{"compound": "MnSe2Zn", "space_group": "C2/m", "system": "under biaxial strain of -1% in the (001) plane", "method": "GGA-PBEsol", "largest local magnetic moment (spin contribution) [Bohr magnetons]": 3.994, "energy difference ΔE with respect to the unstrained lattice [meV/atom]": 1.635, "average in-plane stress (tensile positive) [GPa]": -1.237}
{"compound": "cubic perovskite caesium calcium fluoride", "space_group": "Pm-3m", "method": "GGA-PBE", "volume [Å³/atom]": 19.5}
{"compound": "In3GaTe4", "space_group": "I422", "system": "+2.25% biaxial strain in the (001) plane", "method": "PET-MAD-S 1.6 (machine-learned potential)", "energy difference ΔE with respect to the unstrained lattice [meV/atom]": 3.966, "average in-plane stress (tensile positive) [GPa]": 0.854}
{"compound": "PbS6Zn5", "space_group": "P3m1", "method": "PBE+D3", "theoretical direct gap Eg,dir [eV]": 1.169}
{"compound": "CNTa4", "space_group": "P312", "method": "PW91", "remark": "doubtful: it includes the strain energy of another functional's geometry", "formation energy [eV per atom]": -0.86}
{"compound": "Cu2InAlO4", "space_group": "P2/m", "system": "-2.4% biaxial strain in the (001) plane", "method": "MACE-MPA-0 (machine-learned potential)", "energy difference ΔE with respect to the unstrained lattice [meV/atom]": 11.65, "average in-plane stress (tensile positive) [GPa]": -6.577}
{"compound": "In4SSe3", "space_group": "P3m1", "system": "under biaxial strain of +1% in the (0001) plane", "method": "HSE", "theoretical direct gap Eg,dir [eV]": 0.981}
{"compound": "cubic BaCrO3", "method": "GGA-PBE", "remark": "not the ground state", "D(E) averaged from about 0.2 eV below to about 0.2 eV above EF [states/eV per atom]": 0.671, "spin polarization around the Fermi energy [%]": 98.88, "largest local magnetic moment (spin contribution) [Bohr magnetons]": 1.767}